crystal  space group  case  theory  remark  result
As2S2Se  R3m  on the lattice of Sb2S2Se  r2SCAN+D3(BJ)  doubtful  hole mass (harmonic mean over directions) 1.011 m_e
cesium sodium scandium chloride double perovskite  -  +2% biaxial strain in the (001) plane, other dimensions held  PBEsol  doubtful  hole mass (harmonic mean over directions) 1.786 m_e
B2PN  I-42d  -  GLLB-SC  -  hole mass (harmonic mean over directions) 0.982 m_e
C9H4Cl3IO  P-1  at 1.5 GPa  r2SCAN+D3(BJ)  -  hole mass (harmonic mean over directions) 2.259 m_e
ordered CuSr0.5Ca0.5MgSiN3  C2  -  HSE06  doubtful  hole mass (harmonic mean over directions) 7.748 m_e
MgPbS2  P3m1  -  GLLB-SC  -  hole mass (harmonic mean over directions) 0.724 m_e
Rb2SiH6  Fm-3m  -2% biaxial strain in the (111) plane  PBEsol  -  hole mass (harmonic mean over directions) 1.182 m_e; energy relative to the unstrained cell 2.380 meV/atom; mean in-plane stress, positive in tension -0.871 GPa
C2H9N4O4P  Cc  -  HSE06+D3  doubtful  hole mass (harmonic mean over directions) 5.326 m_e